Calculated properties

When RuCl₂(CO)₃* → RuCl(CO)₃* + Cl* on Ru(0001) precovered with 7.9 CO/nm² (slab area 1.02 × 10⁻¹⁴ cm² per cell) is calculated with harmonic transition-state theory on r²SCAN+rVV10//rev-vdW-DF2 (remark: the same calculation in rev-vdW-DF2 missed its lab check on clean surfaces' barriers; may be too fast, as any rise to the separated fragments isn't counted), the lg(k$_{fwd}$/s⁻¹) at 200 °C is 9.3, the lg(k$_{fwd}$/s⁻¹) at 300 °C is 9.9, the lg(k$_{fwd}$/s⁻¹) at 400 °C is 10.3 and the log10 of the reactive uptake coefficient at 300 °C, excluding site blocking by the layer is 0.0. We ran harmonic transition-state theory on optB88-vdW//rev-vdW-DF2 on H loss from cyclo[CCHCH(O)CHCH]* to the surface, giving cyclo[CCCHCH(O)CH]* + H*, on Ir(100) (remark: the same calculation in rev-vdW-DF2 missed its lab check on barriers) and found that its lg(k$_{fwd}$/s⁻¹) at 200 °C is 8.6, its lg(k$_{fwd}$/s⁻¹) at 300 °C is 9.4, its lg(k$_{fwd}$/s⁻¹) at 400 °C is 10.0 and its log10 of the backward rate constant in site⁻¹ s⁻¹ at 300 °C and unit coverages is 8.0. When the reaction CH3CH(CH3)OH* → CH3C(CH3)OH* + H* on Rh(111) precovered with 6.0 Cl per nm² (1.01 nm² cell) is calculated with harmonic transition-state theory on rev-vdW-DF2 (remark: this method missed its lab check on clean surfaces' barriers; the barrier may be too high, as the path starts above the reactants' lowest state; the barrier may be too low, as DFT didn't follow the whole path; may be too fast, as any rise to the separated fragments isn't counted), the lg(k$_{fwd}$/s⁻¹) at 200 °C is 3.5, the lg(k$_{fwd}$/s⁻¹) at 300 °C is 5.1 and the lg(k$_{fwd}$/s⁻¹) at 400 °C is 6.2. We ran harmonic transition-state theory on optB88-vdW//rev-vdW-DF2 on the reaction Mo(EtCp)* + O* → Mo* + cyclo[C(CH2CH3)(O)CHCHCHCH]* on Mo(110) (remark: the same calculation in rev-vdW-DF2 missed its lab check on barriers; an adsorbate's ring lies on the surface, and has nearly left its metal; a lower path, on which other bonds change too, may exist) and found that its common logarithm of the rate constant of the forward reaction in s⁻¹ per site, at 200 °C and unit coverages is -15.2, its common logarithm of the rate constant of the forward reaction in s⁻¹ per site, at 300 °C and unit coverages is -10.2 and its common logarithm of the rate constant of the forward reaction in s⁻¹ per site, at 400 °C and unit coverages is -6.7.